Calculated properties

r2SCAN run on Rh₂HfIn (P4/mmm) finished: ρλ figure of merit along the worst transport axis = 93.2 ×10⁻¹⁶ Ω m²